{"compound": "copper nitride", "space_group": "Pm-3m", "method": "PBEsol+U", "lowest ω_opt(Γ) (< 0 if imaginary) [cm⁻¹]": 99.24}
{"compound": "GeSi8C", "space_group": "R3m", "method": "DFT (r2SCAN)", "lowest ω_opt(Γ) (< 0 if imaginary) [cm⁻¹]": 75.19}
{"compound": "ordered Ta0.5Nb1.5Au", "space_group": "Amm2", "method": "DFT (r2SCAN)", "lowest ω_opt(Γ) (< 0 if imaginary) [cm⁻¹]": 71.49}
{"compound": "PbVO2", "space_group": "R-3m", "system": "uniaxial strain ε = -2% along [11-20]", "method": "SevenNet-l3i5 (machine-learned potential)", "lowest ω_opt(Γ) (< 0 if imaginary) [cm⁻¹]": 47.71}
{"compound": "ordered ZnS0.8Te0.2", "space_group": "I-4", "method": "Stillinger-Weber (force field)", "lowest ω_opt(Γ) (< 0 if imaginary) [cm⁻¹]": 112.9}
{"compound": "Ca2SrP2", "space_group": "P-3m1", "method": "SevenNet-l3i5 (machine-learned potential)", "lowest ω_opt(Γ) (< 0 if imaginary) [cm⁻¹]": 98.93}
{"compound": "FeGeN2", "space_group": "P63/mmc", "method": "hybrid DFT (HSE06)", "lowest ω_opt(Γ) (< 0 if imaginary) [cm⁻¹]": 63.19}
{"compound": "RhAsTe", "space_group": "P2_13", "method": "r2SCAN+D3(BJ)-ATM", "lowest ω_opt(Γ) (< 0 if imaginary) [cm⁻¹]": 106.1, "n_e − n_o": 0.000}
{"compound": "calcium tungstate", "space_group": "I4_1/a", "system": "at a pressure of 6 GPa", "method": "PET-OMat-S (machine-learned potential)", "lowest ω_opt(Γ) (< 0 if imaginary) [cm⁻¹]": 58.96}
{"compound": "Sn2AlTaO6", "space_group": "R-3", "method": "MACE-MPA-0 (machine-learned potential)", "lowest ω_opt(Γ) (< 0 if imaginary) [cm⁻¹]": -81.77}
{"compound": "TiSnTaSe6", "space_group": "P3m1", "system": "+2% biaxial strain in the (10-10) plane, other dimensions held", "method": "r2SCAN+D3(BJ)", "lowest ω_opt(Γ) (< 0 if imaginary) [cm⁻¹]": 15.85}
{"compound": "TiNb3Ta2C6", "space_group": "P3m1", "method": "DFT (PBEsol)", "lowest ω_opt(Γ) (< 0 if imaginary) [cm⁻¹]": 91.44, "phonon-limited basal-plane resistivity at 300 K [μΩ cm]": 19.53, "e-ph resistivity at 300 K (I ∥ c) [μΩ cm]": 20.11, "electron-phonon mass enhancement parameter λ": 0.694, "electron MFP at 300 K [nm]": 4.468}
{"compound": "Cu3Ir", "space_group": "P-6m2", "method": "MACE-MPA-0 (machine-learned potential)", "lowest ω_opt(Γ) (< 0 if imaginary) [cm⁻¹]": 67.26}
{"compound": "CdCu4Sc", "space_group": "F-43m", "system": "lattice parameters set to ScCu4In values", "method": "hybrid DFT (HSE06)", "lowest ω_opt(Γ) (< 0 if imaginary) [cm⁻¹]": 102.7}
{"compound": "Tl2H2I3Br", "space_group": "Fmm2", "system": "(001) biaxial strain, ε = -0.5%", "method": "hybrid DFT (HSE06)", "lowest ω_opt(Γ) (< 0 if imaginary) [cm⁻¹]": 14.83}
{"compound": "cubic MoBaO3", "system": "uniaxial strain ε = -1% along [111]", "method": "DFT (PBEsol)", "lowest ω_opt(Γ) (< 0 if imaginary) [cm⁻¹]": 137.3}
{"compound": "AlRh2Ba2", "space_group": "R-3m", "method": "SevenNet-0 (machine-learned potential)", "lowest ω_opt(Γ) (< 0 if imaginary) [cm⁻¹]": 36.81}
{"compound": "YPt5Te", "space_group": "P4/mmm", "method": "DFT (PBEsol)", "lowest ω_opt(Γ) (< 0 if imaginary) [cm⁻¹]": 75.57, "phonon-limited basal-plane resistivity at 300 K [μΩ cm]": 30.45, "e-ph resistivity at 300 K (I ∥ c) [μΩ cm]": 27.59, "electron-phonon mass enhancement parameter λ": 0.384, "electron MFP at 300 K [nm]": 7.238}
{"compound": "RhMo3", "space_group": "P6_3/mmc", "method": "DFT (PBEsol)", "lowest ω_opt(Γ) (< 0 if imaginary) [cm⁻¹]": 46.18}
{"compound": "MnCr3Hf2", "space_group": "R-3m", "method": "MACE-MPA-0 (machine-learned potential)", "lowest ω_opt(Γ) (< 0 if imaginary) [cm⁻¹]": 141.6}
{"compound": "Sn2SiC", "space_group": "P3m1", "system": "+2% [0001] uniaxial strain, lateral dimensions fixed", "method": "hybrid DFT (HSE06)", "lowest ω_opt(Γ) (< 0 if imaginary) [cm⁻¹]": 65.79}
{"compound": "Mg2GeO4", "space_group": "Imma", "system": "+2% uniaxial strain along [001]", "method": "rigid-ion Morse (force field)", "lowest ω_opt(Γ) (< 0 if imaginary) [cm⁻¹]": 146.4}
{"compound": "ordered Mg0.75Cd0.25O", "space_group": "Pmm2", "method": "DFT (PBEsol)", "lowest ω_opt(Γ) (< 0 if imaginary) [cm⁻¹]": 67.72, "lattice thermal conductivity at 300 K, averaged over x, y and z [W/(m·K)]": 9.657, "isotopically pure lattice thermal conductivity κ_pure at 300 K, averaged over x, y and z [W/(m·K)]": 9.823}
{"compound": "ZrV4W", "space_group": "F-43m", "system": "at 6 GPa", "method": "hybrid DFT (HSE06)", "lowest ω_opt(Γ) (< 0 if imaginary) [cm⁻¹]": 165.1}